| crystal | space group | method | remark | calculated band gap [eV] |
|---|---|---|---|---|
| Mg$_3$Si$_2$Te$_6$ | #148 | G0W0 with spin-orbit coupling | - | 2.37 |
| Zn$_2$MnF$_6$ | #87 | r²SCAN+U | - | 3.07 |
| GdAlNb$_2$O$_6$ | #5 | HSE06 | - | 2.41 |
| BiCuO$_2$ | #61 | r²SCAN+U | - | 1.89 |
| LiAlGe2Si5As2 | P3m1 | HSE06 | - | 0.30 |
| Dy$_2$ScAlO$_6$ | #14 | HSE06 | 4f levels left out | 6.35 |
| Ca2Ru2O7 | P21 | HSE06 | - | 1.77 |
| Cs5TlSc2(BO3)4 | P-1 | DD-r²SCANH with spin-orbit coupling | - | 5.94 |
| MnGeO$_4$ | #65 | HSE06 | - | 2.35 |
| Sm3RhO7 | Cmcm | HSE06 | 4f levels left out | 0.91 |
| Pd$_3$ZnIn$_4$ | #229 | r²SCAN+rVV10 | - | 0.00 |
| Mg$_2$Be$_2$TiN$_4$ | #166 | HSE06 | - | 1.74 |